First-principles data

Crystal & Symmetry & Case & Method & Remark & Result \\
\hline
SiMe3(NMe2) adsorbed on bare TaC(100) & - & coverage 0.78 per nm², intact & rev-vdW-DF2 & - & shortest bond length between an N atom of the adsorbate and an Ta atom of the surface 2.59 angstrom \\
A-lanthanum oxide & - & complex of zirconium substituting for lanthanum and fluorine substituting for oxygen, charge +1, spin 1/2, on the O site with 6 La at a mean 2.73 Å, about C1 symmetry, nucleus: La with 7 O at 2.34 to 2.78 Å, 6.39 Å from the atom with the most spin & DD-PBE0 on HSE06 geometries & hardly checked against measurements for such a metal; the isotropic part lacks core polarization & ¹³⁹La isotropic hyperfine coupling constant 13.4 MHz; lanthanum-139 axial hyperfine parameter b (with A∥ = a + 2b) -0.23 MHz \\
vanadium disilicide & #180 & V_Si–F complex, F coordination: 2 V + 4 Si, vacancy E$_{f}$ included, F ref.: HF with H$_{2}$ evolved, Si ref.: pure element & r²SCAN & not checked against measurements & E$_{sol}$ (no ZPE) 3.34 eV; solution energy E$_{sol}$ including zero-point energy 3.28 eV \\
interstitial O near the interface of Al2SiO5 on GaN(0001) & - & 0.0 Å into the amorphous Al2SiO5 from interface 2, the N face, (000-1), of GaN against Al2SiO5, bonded to 1 Al + 3 Ga at charge +2, bonded to 1 Ga + 2 Si at charge -2 & TASK & one site in one model; a metastable level in HSE06; the same calculation in HSE06 missed its lab check & 0/-1 trap level above the GaN valence band edge 2.21 eV; -1/-2 trap level above the GaN valence band edge 2.01 eV \\
InGaZnO4 (R3m) with Hf on 4% of the In sites (4.9×10²⁰ cm⁻³) & - & crystal with Ga and Zn in separate layers, periodic array of neutral dopants, at the undoped r2SCAN lattice, site symmetry 3m, no spin-orbit coupling & r²SCAN & not checked against measurements; another form is close in energy, and other methods may prefer it & Fermi level relative to the conduction band minimum in the rigid-band model of the undoped host with the same number of electrons 0.788 eV; rigid-band density of states at the Fermi level of the undoped host at the same electron concentration 1.1e+21 per eV per cm³ \\
Cu & Fm-3m & Fe on Cu's site at the top of the slip by 1/2[1-10] on (110) & r²SCAN & - & Bader charge on Fe at the site closest to the fault plane 0.42 e; d$_{NN}$(Fe), site closest to fault plane 2.34 angstrom; QTAIM charge of Fe at a site remote from the fault 0.42 e; shortest bond length of Fe in the bulk-like region away from the fault 2.528 angstrom; relaxation volume far from the fault 1.4 Å³ \\
bare rutile GeO$_{2}$(110) & - & ordered monolayer of the carboxylic acid C13H26O2 (R-COOH → RCOO* + H*, R = dodecyl, H* on a surface anion), areal density 3.74 nm⁻², 2-molecule supercell & optB88-vdW on rev-vdW-DF2 geometries & this kind of calculation missed its lab check; sensitive to the slab's thickness; such changes were mostly too negative & coating-induced vacuum level shift without band bending -2.49 eV \\
a-InGaZnO (In:Ga:Zn = 2:3:1) & - & O atom (neighbours Zn at 1.90 Å (which has 4 O), Ga at 2.06 Å (5 O), In at 2.15 Å (6 O), In at 2.33 Å (6 O)), defect-free, quenched sample 6, rearranged to a lower-energy structure, broadened by 1 eV, energy axis aligned to the experimental ZnO peak & LAK with a full core hole on r2SCAN geometries & such values missed their lab check; a learned potential made the glass & oxygen K-edge photoabsorption onset (defined by σ reaching 0.25 Mb) 532.04 eV; center of gravity of the O K-edge absorption from 528 to 548 eV 537.94 eV; 1st peak energy in O K-XANES (of 3 peaks) 533.7 eV; energy position of oxygen K-edge XANES peak 2 of 3 538.1 eV; O K-edge absorption peak energy (3rd of 3 peaks) 543.2 eV \\
amorphous In-Ga-Zn oxide (In:Ga:Zn = 10:1:1) & - & O atom (bonded to 2 In and 1 Zn; 3.39 Å from the defect) at an O vacancy (charge 0; the missing O was bonded to 2 In, 1 Ga and 1 Zn; nearest metals In at 1.4 Å, Ga at 1.7 Å, In at 2.5 Å, Zn at 2.6 Å and In at 3.5 Å) & r²SCAN & such values missed their lab check; a learned potential made the glass & ¹⁷O NMR quadrupolar coupling parameter C_Q -5.54 MHz; EFG tensor asymmetry 0.47 \\
LaAlO$_{3}$ in the amorphous state & - & one Ar atom, most stable location in one simulation box, center-to-nearest-atom distance in undisturbed glass: 1.93 Å, shortest contact: Ar···O 2.83 Å & r2SCAN on r2SCAN+rVV10 geometries & not checked against measurements; a learned potential made the glass; bonds of the glass change & solution energy E$_{sol}$ (gas-phase reference, negative = bound) 1.12 eV \\
SiH(N(CH$_{3}$)$_{2}$)3(g) + GeH$_{4}$(g) → SiH$_{2}$(N(CH$_{3}$)$_{2}$)2(g) + GeH$_{3}$N(CH$_{3}$)$_{2}$(g) & - & - & PW6B95-D3(BJ)//ωB97X-D3(BJ) & not checked against measurements & 298 K reaction enthalpy 72.3 kJ/mol \\
Al$_{3}$Hf & #139 & free-standing [001] NW (diameter 0.44 nm), D0₂₂ structure, 8 atoms per repeat, Al$_{6}$Hf$_{2}$ & PBEsol on rescaled r2SCAN geometries & this method missed its lab check on elements' work functions; partly reconstructed from the ideal cut & work function 4.15 eV \\
regular Si-N bond near the interface of nitrided SiO$_{2}$ on the polar faces of 4H-SiC & - & 0.3 Å into the amorphous SiO2 from interface 1, the Si face, (0001), of 4H-SiC against nitrided SiO2, total charge 0, reaction: Si-N + HF → Si-F + H-N & HISS & one path at one site in one model; an end point may not be fully relaxed; the path dips below its start; not checked against measurements & energy of reaction (final minus initial state) 0.42 eV \\
amorphous In-Zn oxide (In:Zn = 5:1) & - & In atom (neighbours O at 2.15, 2.16, 2.18, 2.23 and 2.45 Å; H at 1.82 Å; nearest metal Zn at 3.06 Å; 1.82 Å from the defect) at an O vacancy holding one H (charge -1; as H on metal; the missing O was bonded to 3 In; nearest metals In at 1.7 Å, In at 1.9 Å, In at 2.3 Å, Zn at 3.0 Å and In at 3.8 Å) & r²SCAN & not checked against measurements; a learned potential made the glass; it may ionize in a larger cell; metals trap two of the electrons, and in HSE06 such forms are almost never as stable as charge +1; without the cell's charged background, about 0.2 eV higher per unit of positive charge; with the core hole its sign may differ & ΔE$_{B}$(In 1s, initial state) with respect to the pristine-film In average -0.14 eV; ΔE$_{B}$(In 1s, initial state) with respect to the same site in the defect-free cell -0.14 eV \\
prereaction complex for gas-phase formation of GaF$_{3}$ and C$_{2}$H$_{6}$ from Ga(C$_{2}$H$_{5}$)F$_{2}$ and HF by protonolysis & - & 2S+1 = 1 & r2SCAN-D4//ωB97X-D3(BJ) & not checked against measurements & enthalpy minus the summed enthalpies of the isolated reactants, all at 298 K -53.9 kJ/mol \\
amorphous Ga-Zn mixed oxide with a molar Ga-to-Zn ratio of 2:1 & - & Ga atom (bonded to 5 O; 2.48 Å from the defect) at interstitial H (charge +1; as a hydroxyl; nearest metals Ga at 2.5 Å, Ga at 2.6 Å, Ga at 2.7 Å, Zn at 2.9 Å and Ga at 2.9 Å) & HSE06 on r2SCAN geometries & such values missed their lab check; a learned potential made the glass; includes a lasting rearrangement of the glass & nuclear quadrupole coupling constant C_Q of ⁷¹Ga 10.9 MHz \\